Computed values

- SrMg2WN4 (Pmn21), neutral Mg interstitial, 32-atom cell, from the pure elements: LDA (remark: doubtful: it includes the strain energy of another functional's geometry) formation energy 3.63 eV